Task: estimate the optB88-vdW result for orthorhombic Pt4Ni2Ge3 (space group Amm2, #38) (remark: doubtful).
Answer: density of states within about 0.2 eV of the Fermi level 0.265 states/eV per atom